Computed values

RPA, on RPBE's structures gives the (001) surface of ScMg2Rh2 in I4/mmm (sites: 2) an adsorption energy of CO in the RPA of -0.02 eV. RPA, on RPBE's structures predicts that LaPd₃S₄(100) surface in Pm3̄n (sites: 1) has an adsorption energy of CO in the RPA of -2.22 eV. RPA, on RPBE's structures gives ThPd₃(0001) surface in R3̄m an adsorption energy of CO in the RPA of -0.53 eV. RPA, on RPBE's structures gives Ni₃Al₂Si₃(001) surface in P4/nmm an adsorption energy of CO in the RPA of -1.03 eV. the study of adsorption in the RPA (on RPBE's orbitals and r2SCAN+rVV10's structures) gives the (101) surface of ThGeS4 in I41/a (sites: 1) an adsorption energy of CO in the RPA of -0.61 eV. RPA, on RPBE's structures predicts that wurtzite beryllium telluride(112̄0) surface in P6₃mc (sites: 1) has an adsorption energy of CO in the RPA of -0.40 eV. RPA, on RPBE's structures gives Ni₃InSnSe₂(0001) surface in R3̄m (sites: 2) an adsorption energy of CO in the RPA of -0.18 eV. the study of adsorption in the RPA (on RPBE's orbitals and r2SCAN+rVV10's structures) predicts that chalcopyrite CGSe(110) surface (sites: 1) has an adsorption energy of CO in the RPA of -0.46 eV. RPA, on RPBE's structures gives Hf₅Ge₄(010) surface in Pnma an adsorption energy of CO in the RPA of -1.32 eV. RPA, on RPBE's structures gives TaNiPd₄Au₄(010) surface in Cmmm (sites: 2) an adsorption energy of CO in the RPA of -0.20 eV. RPA, on RPBE's structures predicts that RhZnAl₂(0001) surface in P6₃mc (sites: 2) has an adsorption energy of CO in the RPA of -0.25 eV. the study of adsorption in the RPA (on RPBE's orbitals and r2SCAN's structures) predicts that the (01-12) surface of delafossite AgFeO2 in R-3m (sites: 1) has an adsorption energy of CO in the RPA of -0.01 eV.